Calculated properties

When a nearest-neighbor F_O–v_Mg pair in cubic magnesia (MgO) (space group Fm-3m) (charge +1, spin 1, about Cs symmetry, nucleus: F with 5 Mg at 2.08 to 2.20 Å, part of the defect, 4.32 Å from the atom with the most spin) is calculated with DFT-HSE06 (remark: HSE06, which gave the structure, may spread the hole too far; in a test radical the isotropic part was over 25% off the all-electron value), the smallest-magnitude principal value of the ¹⁹F hyperfine tensor is -0.49 MHz, the intermediate-magnitude principal value of the ¹⁹F hyperfine tensor is -5.38 MHz, the largest-magnitude principal value of the ¹⁹F hyperfine tensor is -6.04 MHz and the core-polarisation correction to a_iso(¹⁹F) is -0.45 MHz.